At the HSE06 on r2SCAN geometries level, a Zn atom (neighbours O at 1.97, 2.04 and 2.06 Å; nearest metal Zn at 2.74 Å; 1.7 Å from the defect) with the most spin in its sphere at an O vacancy (charge +1; the missing O was bonded to 1 In and 3 Zn; nearest metals Zn at 1.7 Å, Zn at 1.7 Å, Zn at 1.9 Å, In at 2.4 Å and Ga at 3.6 Å) in amorphous In-Ga-Zn oxide (In:Ga:Zn = 1:1:4) (remark: not checked against measurements; a learned potential made the glass; the isotropic part lacks core polarization; this form is never the stable one in HSE06) shows a contact hyperfine coupling to the Zn-67 nucleus of 298 MHz, a smallest-magnitude principal component of the zinc-67 hyperfine interaction of 290 MHz, an intermediate-magnitude principal value of the ⁶⁷Zn hyperfine tensor of 291 MHz and a ⁶⁷Zn hyperfine tensor eigenvalue of greatest magnitude of 314 MHz.